Simulation summary

Nb2VCr (P4/mmm) | r2SCAN | atomic volume 15.2 Å³/atom
rhombohedral Ti2V2C3 (R3m) | GFN1-xTB (tight binding) | atomic volume 10.0 Å³/atom
tetragonal Pb4GeSe5 (I4) | PET-MAD-S 1.6 (machine-learned potential) | atomic volume 28.6 Å³/atom
orthorhombic Y2CuGe6 (Amm2), -2% uniaxial strain along [010] | r2SCAN | atomic volume 19.2 Å³/atom
trigonal CaScPd2As2 (P-3m1) | r2SCAN | atomic volume 19.2 Å³/atom
trigonal BaSrAg2Sb2 (P-3m1) | PBEsol | atomic volume 28.8 Å³/atom
hexagonal WMo2Se6 (P-6m2) | rev-vdW-DF2 | atomic volume 21.2 Å³/atom
trigonal HfNb2Si2C5 (P3m1) | r2SCAN | atomic volume 13.0 Å³/atom
hexagonal Mn4NiC2As (P-6m2), +0.8% biaxial strain in the (11-20) plane | MACE-MPA-0 (machine-learned potential) | atomic volume 10.9 Å³/atom
trigonal HfTi2Se6 (P-31m), P-31m order with 33% unlike pairs | rev-vdW-DF2 | atomic volume 22.5 Å³/atom
tetragonal Cs2CrClBr5 (I4mm), spins alternating (101) planes | r2SCAN (remark: doubtful: the cells may differ in a second way, such as a distortion that only some of them made, so their differences needn't come from the stated change) | atomic volume 33.3 Å³/atom
tetragonal Mg6CdAl (P4/mmm) | r2SCAN | atomic volume 21.0 Å³/atom